Computed values

## Si (space group Fd-3m), ordered alloy with Be on 1 of 16 Si sites, neutral Si15Be cell of symmetry F-43m, in shear on (111) along [11-2], other stresses relaxed
DFT-r2SCAN results
interatomic distance of the most elongated Si-Be neighbor pair at 38.5% applied shear strain: 2.402 Å
interatomic distance of the most elongated Si-Be neighbor pair at 42% applied shear strain: 2.436 Å